Computed values

trigonal In₂NiPt₃Y₂ [P3m1, no. 156] by r2SCAN -> atomic volume 19.6 Å3/atom
PbMgS2 [R-3m] by r2SCAN shifted to the HSE06 gap with spin–orbit coupling -> refractive index in the long-wavelength limit 2.96, ε_inf 8.77, index of refraction at 589 nm 3.39, zero-frequency electronic birefringence Δn(0) 0.253, optical anisotropy Δn (589 nm) 0.352, E_onset (direct absorption, α = 1/μm) 1.98 eV